Simulation summary

| formula | space group | case | theory | remark | result |
|---|---|---|---|---|---|
| bare wurtzite ZnO(10-10) | - | ordered monolayer of the carboxylic acid C13H23F3O2 (R-COOH → RCOO* + H*, R = 12,12,12-trifluorododecyl, H* on a surface anion), 2.39 molecules per nm², 2 per cell | r2SCAN+rVV10 on rev-vdW-DF2 geometries | this kind of calculation missed its lab check; such changes were mostly too negative | surface-dipole contribution to the work function change on coating (vacuum-level step, no band bending) -0.63 eV |
| NbN (niobium nitride) | P-6m2 | vacancy-mediated migration of palladium, on N's site, paired with a vacancy of N | PBEsol on r2SCAN geometries | the same calculation in r2SCAN missed its lab check; an upper bound | extrinsic diffusion activation energy (fixed vacancy concentration) 2.26 eV |